Computed values

MACE-MPA-0 (machine-learned potential) run on ordered Ba0.5Sr0.5Pt5 (space group #191) finished: elastic Debye temperature = 248.2 K